Computed values

* Fe₂Rh [I4/mmm]: DFT-r2SCAN log moment slope with log volume 0.37, hydrostatic bulk modulus 202 GPa
* Fe₅Co₃ [I4/mmm]: DFT-r2SCAN log moment slope with log volume 0.39, hydrostatic bulk modulus 203 GPa
* Mn₃PdPt₁₂ [P4/mmm]: DFT-r2SCAN log moment slope with log volume 0.47, hydrostatic bulk modulus 231 GPa
* Fe₁₅Pd [Pm3̄m]: DFT-r2SCAN log moment slope with log volume 0.39, hydrostatic bulk modulus 192 GPa
* VZn₃ [P4/mmm]: DFT-r2SCAN log moment slope with log volume 3.12, hydrostatic bulk modulus 102 GPa
* Co₂NiIrGa₄ [R3̄m]: DFT-r2SCAN log moment slope with log volume 1.38, hydrostatic bulk modulus 181 GPa
* AgV₄Se₈ [C2/m]: DFT-r2SCAN log moment slope with log volume 0.20, hydrostatic bulk modulus 36.4 GPa
* Nb7Fe6B8 [P6/m]: DFT-r2SCAN log moment slope with log volume 3.56, hydrostatic bulk modulus 232 GPa
* MnFeGa [P6₃/mmc]: DFT-r2SCAN log moment slope with log volume 0.36, hydrostatic bulk modulus 145 GPa
* full-Heusler Co₂CrSi: DFT-r2SCAN log moment slope with log volume 0.24, hydrostatic bulk modulus 243 GPa
* Fe₂Ni₃Rh [Cmmm]: DFT-r2SCAN log moment slope with log volume 0.69, hydrostatic bulk modulus 201 GPa
* Ti₂VZn [P4/mmm]: DFT-r2SCAN log moment slope with log volume 1.39, hydrostatic bulk modulus 121 GPa